Task: estimate the GGA-PBEsol result for K$_3$TeO$_3$F$_3$ in R3.
Answer: C$_{33}$ 36.00 GPa, C$_{44}$ 19.76 GPa, Poisson's ratio (Hill) 0.289, polycrystalline longitudinal elastic wave velocity v$_l$ 4.061 km s⁻¹, speed of sound (shear waves, polycrystal) 2.213 km s⁻¹ and θ$_D$ from elastic constants 284.6 K

Task: estimate the GGA-PBEsol result for MgVN$_2$ in R-3m.
Answer: C$_{13}$ 114.6 GPa, C$_{33}$ 466.3 GPa, C$_{44}$ 151.0 GPa, direction-averaged Drude plasma frequency 4.442 eV, basal-plane Drude plasma energy ħω_p 5.233 eV and Drude plasma energy ħω_p along the c axis 2.104 eV

Q: What does SevenNet-0 (machine-learned potential) give for In4AlSb3As2 in Imm2 (remark: without LO-TO splitting)?
A: The highest-frequency Γ mode without LO–TO splitting is 282 cm⁻¹.

Task: estimate the r²SCAN result for HgMg$_3$Se$_3$Te in P3m1.
Answer: volume per atom 29 Å³ per atom